Simulation summary

At the r2SCAN+rVV10 + transition-state theory with a kT/h prefactor level, oxygen vacancy near the a-SiO2/a-InGaZnO4 interface (2.2 Å into the amorphous InGaZnO4 from interface 2, total charge 0, reaction: the O vacancy + H2 → 2 H on its cations) (remark: one path at one site in one model; an end point may not be fully relaxed; not checked against measurements) shows a log10 of the zero-point-corrected forward rate per second (at 125 °C) of 3.1 and a log10 of the zero-point-corrected forward rate per second (at 400 °C) of 7.4.